Task: estimate the HSE06 result for monoclinic lithium potassium molybdate (KLiMoO4) (Cc).
Answer: theoretical minimum direct band gap 6.14 eV and theoretical band gap in the presence of spin-orbit coupling 6.13 eV